{"formula": "cobalt disilicide", "sg": "Fm-3m", "case": "He hopping between interstitial positions, via kick-out of Co by He, at the rate-limiting saddle point for 3D diffusion, He coordinated by 8 Si and 6 Co, host Co off-lattice", "xc": "r2SCAN", "minimum He-Si distance [Å]": 2.33, "minimum He-Co distance [Å]": 2.63, "offset of the helium atom from the closest occupied silicon site (perfect-crystal position) [Å]": 2.26, "separation between the helium atom and the closest vacant cobalt lattice site [Å]": 2.6}